Computed values

## bulk diffusion of Mg in Al
r²SCAN results
remark: this method missed its lab check
migration barrier of the pair of substitutional Mg and a vacancy on Al sites: 0.72 eV